Computed values

Q: What does RPBE//rev-vdW-DF2 give for PH3 on the Al-terminated (100) surface of NiAl (remark: the same calculation in rev-vdW-DF2 missed its lab check)?
A: The ΔE_ads (negative for stable adsorption) is -0.47 eV.

Task: estimate the r2SCAN on HSE06 geometries result for a complex of O-site F and Zr-site La in monoclinic zirconia (charge +1, spin 1/2, on the O site with 3 Zr at a mean 2.09 Å, about C1 symmetry, nucleus: La with 6 O at 2.29 to 2.44 Å and 1 F at 2.32 Å, part of the defect, 2.36 Å from the atom with the most spin) (remark: a lower, rearranged state exists).
Answer: atomic spin population (Voronoi partitioning) 0.025 electrons

Q: What does DFT (r2SCAN) give for P-site Si in molybdenum phosphide (space group P-6m2)?
A: The Bader charge on Si is -0.10 e, the local magnetic moment on Si is 0 μB, the relaxation volume is 1.1 Å³, the d_min(Si-Mo) is 2.48 Å and the d_min(Si-P) is 3.17 Å.

Q: What does r2SCAN+rVV10 give for the band of the Si-H stretch of SiH bonded to three Si (2 modes per cell) beside the reacting site before the step SiH2Cl2(g) → SiHCl2* + H* (at two bonded surface atoms (bare Si and bare Si)) on otherwise H-saturated Si(110) surface (1.3 nm² per periodic cell) (remark: not checked against measurements)?
A: The out-of-plane IR intensity per cell is 20 km/mol.

Task: estimate the r2SCAN+rVV10 on rescaled rev-vdW-DF2 geometries result for outward F diffusion at TiSi(210) (Si/Ti termination) (axes b < c < a, the most weakly bound atom of an adsorbed layer of 10.3 F atoms/nm² (10 per cell), with the others left on the surface, from its most stable site 2.15 to 4.3 Å deep to that up to 2.15 Å deep) (remark: not checked against measurements; not the effective barrier, as the route passes a lower minimum that would trap the atom).
Answer: saddle-point energy relative to the initial site, ZPE not included 0.85 eV

Q: What does B3LYP-D4/C-PCM give for the third intermediate in the aqueous cleavage of the Si-N bond of Si(OSiH3)2(NH2)-NHSiH3 (a cluster model of silicon oxynitride) by water (helped by NH3) (3 further explicit waters, etchant at 1 mol/L, associative path; at this point: adduct)?
A: The silicon–nitrogen separation along the bond to the leaving group is 1.739 Å.

Task: estimate the transition-state theory on HSE06-D3(BJ)//r2SCAN+rVV10 result for the reaction SiHCl2* → SiHCl* + Cl* (decomposition of an adsorbed fragment; the group's Cl moves to a surface Ge atom that is three or more bonds from its site, and its Si atom bonds to a surface Ge atom that is two bonds from its site) at the two atoms of one dimer (Ge-SiHCl2 and Ge-H) on otherwise clean Ge(001)-(2×1) surface (in-plane supercell area 2.56 nm²) (remark: r2SCAN+rVV10 missed its lab check on barriers; a state with two lone dangling bonds may have a lower, spin-polarized form; the reference surface relaxed to a lower form).
Answer: lg(k/s⁻¹) at 300 °C 1.9, lg(k/s⁻¹) at 400 °C 3.5 and lg(k/s⁻¹) at 500 °C 4.7

Q: What does DFT (r2SCAN) give for a Ga atom (bonded to 4 O; 2.76 Å from the defect) at an O vacancy with one H 2.1 Å away (charge -1; as H on metal; the missing O was bonded to 3 Ga; the metals nearest to the vacant site are Ga at 1.4 Å, Ga at 1.6 Å, Ga at 2.2 Å, Ga at 3.2 Å and Ga at 3.6 Å) in Ga2O3 in the amorphous phase (remark: not checked against measurements; a learned potential made the glass; metals trap two of the electrons; without the cell's charged background, about 0.2 eV higher per unit of positive charge; with the core hole its sign may differ)?
A: The ΔE_B(Ga 1s, initial state) with respect to the pristine-film Ga average is 0.17 eV and the Ga 1s binding energy shift without final-state effects, relative to the same atom in the absence of the defect is -0.14 eV.

Q: What does optB88-vdW//rev-vdW-DF2 give for the Al(C2H5)2I* → Al(C2H5)2* + I* step on a θ-CuAl2(101) slab with mixed Al/Cu termination (remark: the same calculation in rev-vdW-DF2 missed its lab check; a bond is so stretched that an adsorbate may be little more than its pieces; no saddle was found on the path; the top lies below the separated reactants or products)?
A: The E_a along the proposed path (from the adsorbed reactant) is 0.00 eV.

Task: estimate the r2SCAN+rVV10 with HSE06 band edges result for Hf-site K in CdI2-type hafnium disulfide (remark: a lower state may be missing).
Answer: (−1/−3) thermodynamic transition level above the valence band edge 0.85 eV and (−1/−3) thermodynamic transition level below the conduction band edge 1.00 eV

Q: What does DFT (r2SCAN) give for a Zn atom (bonded to 4 O; 2.85 Å from the defect) at interstitial H (charge -1; as H on metal; nearest metals Zn at 1.7 Å, In at 1.9 Å, In at 2.8 Å, Zn at 2.8 Å and Zn at 2.9 Å) in a-In-Zn-O (cation ratio In:Zn = 1:5) (remark: not checked against measurements; a learned potential made the glass; usually not the lowest form at this charge; without the cell's charged background, about 0.2 eV higher per unit of positive charge; with the core hole its sign may differ)?
A: The ΔE_B(Zn 1s, initial state) with respect to the pristine-film Zn average is -0.29 eV and the Zn 1s binding energy shift without final-state effects, relative to the same atom in the absence of the defect is -0.13 eV.

Task: estimate the DFT (r2SCAN) result for interstitial In in IrSi (space group Pnma) (remark: not checked against measurements; it pushes an atom of Ir off its site).
Answer: solution energy of In relative to bulk In 2.78 eV

Task: estimate the r2SCAN-D4/SMD//B3LYP-D4 with 12 explicit outer waters result for [Fe(H2O)6]³⁺ + C6H6NO6³⁻ ⇌ [Fe(C6H6NO6)(H2O)2] + 4 H2O (aq) (ligand, in any protonation state: nitrilotriacetate) (remark: the same calculation in ωB97M-V/SMD missed its lab check; the method's mean absolute error on like measurements is 2.9 log units).
Answer: decadic logarithm of the complexation constant at 25 °C 26.5

Task: estimate the DFT (PBEsol) result for C_i at the asymmetric Σ27 GB of fcc Ir, (1 -4 1)/(-11 -4 5), θ = 35.4° (site ranked 2 of 148 by stability with a machine-learned interatomic potential (1 = most stable), 1.06 solute atoms/nm²) (remark: not checked against measurements).
Answer: solute energy relative to that at its most favourable site in bulk Ir (negative values indicate a segregation tendency) -2.36 eV

Task: estimate the TASK on r2SCAN geometries result for Si3Ge (P-4m2) with Cd on 6.25% of the Ge sites (7.5×10²⁰ cm⁻³) (ordered alloy, periodic array of neutral dopants, at the undoped r2SCAN lattice, no spin-orbit coupling) (remark: not checked against measurements; its carriers are neither clearly free nor bound).
Answer: ΔE_CBM (doped minus undoped, host cores aligned) 0.100 eV, spectral weight retained by the conduction band edge 95 % and projection of the CBM state onto Cd 2.6 %

Task: estimate the DFT (r2SCAN) result for a Ga atom (bonded to 4 O; 3.85 Å from the defect) at an O vacancy holding one H (charge +1; as H on metal; the missing O was bonded to 1 Ga and 3 Zn; nearest metals Ga at 1.8 Å, Zn at 2.1 Å, Zn at 2.6 Å, Zn at 2.8 Å and Ga at 3.2 Å) in a-Ga-Zn-O (cation ratio Ga:Zn = 1:5) (remark: not checked against measurements; a learned potential made the glass; without the cell's charged background, about 0.2 eV higher per unit of positive charge; with the core hole its sign may differ).
Answer: ΔE_B(Ga 1s, initial state) with respect to the pristine-film Ga average 0.32 eV and Ga 1s binding energy shift without final-state effects, relative to the same atom in the absence of the defect 0.01 eV

Task: estimate the r2SCAN on r2SCAN+rVV10 geometries result for a surface Al atom (bonded to 9 Al, and to Si of the adsorbate; 0.2 Å above the adsorbate-free surface's top heavy atom) beside reacted SiHCl3 (split into Cl2HSi (on Al) and Cl (on Al)) on adsorbate-free Al(111) (adsorbed at an areal density of 0.91/nm²) (remark: other products may be lower).
Answer: Bader effective charge of aluminum in the ground state 0.56 e and Al Bader charge (core-hole state, incl. hole charge) -1.00 e

Task: estimate the hybrid DFT (HSE06) result for N on O's site next to W on Hf's site in HfZrO4 (space group Pc) (polar orthorhombic phase, Hf and Zr in alternate (001) planes, charge 0, spin 1/2, on the O site with 2 Hf and 1 Zr at a mean 2.11 Å, about C1 symmetry, nucleus: W with 1 N at 1.77 Å and 5 O at 1.99 to 2.30 Å, part of the defect and with the most spin) (remark: transition-metal guests' couplings missed their lab check; the orbital term is left out, and may be large; the isotropic part lacks core polarization; in a test radical the isotropic part was over 25% off the all-electron value).
Answer: anisotropic ¹⁸³W hyperfine coupling constant b (A∥ = a + 2b) -35.6 MHz

Task: estimate the rev-vdW-DF2 with HSE06 band edges result for Al-site Gd in YAl3N4 (space group Cm) (ordered compound, not a random alloy, Wyckoff site 2a, 4 × N at d_avg = 1.96 Å, Δμ_i = 0 for every element i (relative to the pure element)) (remark: not converged with the cell's size; the guest's 4f shell is frozen; not checked against measurements).
Answer: E_form (E_F at midgap) 0.16 eV and lowest-formation-energy charge state at midgap 0.00 e

Task: estimate the rev-vdW-DF2 result for Ru(CH2C(CH)CH2) bound to the mixed Al–Ru termination of RuAl(110) (remark: this method missed its lab check).
Answer: formation energy w.r.t. Ru(s) + CH4(g) + H2(g) 4.35 eV

Task: estimate the r2SCAN ΔSCF on r2SCAN+rVV10 geometries result for an F atom (in F4W; bonded to W, and to Zn of the surface) of the adsorbed product of the step WF5* → WF4* + F* (earlier: WF6 dissociates at its bond to F) on clean wurtzite ZnO(10-10) (adsorbed at an areal density of 0.75/nm²) (remark: its lab check passed, but had no case like this; the product may have lower forms; less sure, as electrons probably drifted into a level that the hole pulls down).
Answer: E_B(F 1s) (adsorbate-free surface E_vac = 0, calibrated to one experimental line) 690.23 eV

Q: What does DFT (r2SCAN) give for the antipolar Pbca phase of HfO2 with Ho substituted on 12.5% of the cation sites and 3.12% of the O sites vacant for charge compensation (unstressed, disorder represented by a single Hf28Ho4O62 quasirandom cell) (remark: not checked against measurements)?
A: The total energy relative to the ferroelectric orthorhombic phase (Pca21) is -3.0 meV per formula unit.

Task: estimate the RPBE result for intergranular diffusion of Li along the Σ5 (210)[001] symmetrical tilt boundary in fcc Rh (remark: the same calculation in r2SCAN missed its lab check).
Answer: ΔE_sub of Li relative to the most stable Li state there 0.00 eV, excess energy of the Li_Rh–V_Rh defect complex over the most favorable Li state there 0.73 eV and energy penalty for Li as an interstitial or interstitialcy relative to its most stable state there 0.07 eV

Q: What does transition-state theory with Eckart tunneling on CCSD(T)//ωB97X-D3(BJ) give for the gas-phase protolysis NbF5 + CH3C(O)OH → Nb(CH3C(O)O)F4 + HF (remark: the same calculation in ωB97M-V missed its lab check on rates; overstated, as the saddle lies below the reactants; its basis overbinds saddles with such heavy atoms, so the barrier is probably too low)?
A: The log₁₀[k_∞(100 °C)/(cm³ molec⁻¹ s⁻¹)] is -13.2, the log₁₀[k_∞(200 °C)/(cm³ molec⁻¹ s⁻¹)] is -13.6, the log₁₀[k_∞(300 °C)/(cm³ molec⁻¹ s⁻¹)] is -13.8 and the log₁₀[k_∞(400 °C)/(cm³ molec⁻¹ s⁻¹)] is -13.9.

Task: estimate the r2SCAN ΔSCF on r2SCAN+rVV10 geometries result for a Si atom (in SiH3; bonded to 3 H, and to Si of the surface) of reacted Si2H6 (split into SiH3 (on Si) and H4OSi (with OH from the slab, with no bond to the surface)) on dimerized (100) face of Si0.5Ge0.5, each dimer carrying OH on its silicon atom and H on its germanium atom, with the OH groups zigzagging from side to side along the row (adsorbed at an areal density of 0.82/nm²) (remark: its lab check passed, but had no case like this; one random arrangement of the alloy; other products may be lower).
Answer: E_B(Si 2p3/2) (adsorbate-free surface E_vac = 0, calibrated to one experimental line) 104.48 eV, binding energy offset of the silicon 2p3/2 photoemission peak from the substrate's own peak 0.85 eV, Si 2p3/2 XPS shift due to initial-state effects, measured from the substrate's own peak -0.33 eV and Si 2p3/2 final-state shift vs. the substrate line 1.18 eV

Task: estimate the HSE06 on r2SCAN geometries result for Si (Fd-3m) doped with 1.56 at.% substitutional Be (7.7×10²⁰ cm⁻³) (periodic dopants in charge state q = 0, undoped lattice parameters from r2SCAN, w/o SOC) (remark: not checked against measurements).
Answer: valence band maximum minus Fermi energy for the pristine crystal with an equal number of holes in the rigid-band picture 0.394 eV and N(E_F) of the undoped host with rigid bands at the same hole concentration 6.3e+21 per eV per cm³

Q: What does hybrid DFT (HSE06) give for a complex of Hf-site Y and H at an interstitial site in zircon-type hafnium silicate (charge +1, spin 1/2, about C1 symmetry, nucleus: O with 1 Si at 1.68 Å, 1 Hf at 2.18 Å and 1 Y at 2.63 Å, with the most spin)?
A: The principal component of A(¹⁷O) with the smallest absolute value is 37.9 MHz, the oxygen-17 hyperfine interaction tensor eigenvalue with the middle absolute value is 38.7 MHz, the oxygen-17 hyperfine interaction tensor eigenvalue farthest from zero is -240 MHz and the core spin-polarisation contribution to A_iso(¹⁷O) is 78.0 MHz.

Task: estimate the PW6B95-D3(BJ)//ωB97X-D3(BJ) result for the abstraction reaction O + Ir(Me-amd)(CO)2 → OH + Ir(CH3NC(CH3)NCH2)(CO)2 (gas phase) (Me-amd: N,N'-dimethylacetamidinate) (remark: the same calculation in ωB97M-V missed its lab check on activation energies).
Answer: enthalpy of activation at 298 K (triplet pathway, from separated reactants) -57.9 kJ mol⁻¹

Task: estimate the hybrid DFT (HSE06) result for W at an interstitial site in Bi3SbTe6 (space group R-3m) (ordered alloy, elemental reference states for all atomic chemical potentials) (remark: a lower state may be missing; a hybrid suits this metal reservoir poorly; not checked against measurements).
Answer: E_form (E_F at midgap) 2.65 eV, lowest-formation-energy charge state at midgap 3 e, formation energy in the +3 charge state with the Fermi level at the valence band maximum 1.57 eV, formation energy in the +2 charge state with the Fermi level at the valence band maximum 2.02 eV, formation energy in the +1 charge state with the Fermi level at the valence band maximum 2.66 eV and formation energy in the 0 charge state with the Fermi level at the valence band maximum 3.37 eV

Q: What does HSE06 ΔSCF on r2SCAN+rVV10 geometries give for a C atom (bonded to 3 C) of intact adsorbed Ru(EtCp)2 on bare (0001) face of beta-Si3N4 (adsorbed at an areal density of 0.67/nm²) (remark: its lab check passed, but had no case like this; the surface is metastable, as it has a lower form; partly dissociated, with a bond stretched by over 18%; less sure, as electrons probably drifted into a level that the hole pulls down)?
A: The E_B(C 1s) (adsorbate-free surface E_vac = 0, calibrated to one experimental line) is 290.38 eV.

Q: What does r2SCAN ΔSCF on r2SCAN+rVV10 geometries give for an O atom (in C5HF6O2; bonded to C, and to Hf of the surface) of reacted hexafluoroacetylacetone (enol) (split into C5HF6O2 (on Hf) and H (on O)) on surface-hydroxylated m-HfO2(001) (7.6 OH_br/nm²) (adsorbed at an areal density of 0.95/nm²) (remark: its lab check passed, but had no case like this; other products may be lower)?
A: The E_B(O 1s) (adsorbate-free surface E_vac = 0, calibrated to one experimental line) is 537.04 eV, the binding energy offset of the oxygen 1s photoemission peak from the substrate's own peak is 1.73 eV, the O 1s XPS shift due to initial-state effects, measured from the substrate's own peak is 0.99 eV and the O 1s final-state shift vs. the substrate line is 0.74 eV.

Q: What does PW6B95-D3(BJ)//ωB97X-D3(BJ) give for the product complex (PC) for the abstraction WCl5(g) + GeH3(g) → WCl4(g) + GeH3Cl(g) (on the triplet surface) (remark: not checked against measurements; strong spin-orbit coupling is left out)?
A: The enthalpy at 298 K with respect to the infinitely separated reactants is -184.0 kJ mol⁻¹.